DFT results

- amorphous InGaZnO₄ with a low mass density of 5.53 g cm⁻³, Ga atom (bonded to 4 O; 3.27 Å from the defect) at an O vacancy holding one H (charge -1; as H on metal; the missing O was bonded to 3 In and 1 Ga; nearest metals Ga at 1.9 Å, In at 2.6 Å, In at 2.7 Å, In at 3.1 Å and Ga at 3.2 Å): r²SCAN (remark: such values missed their lab check; a learned potential made the glass; metals trap two of the electrons, and in HSE06 such forms are almost never as stable as charge +1; includes a lasting rearrangement of the glass) quadrupole interaction constant C_Q of the ⁷¹Ga nucleus -14.0 MHz, asymmetry η_Q of the quadrupole coupling tensor 0.88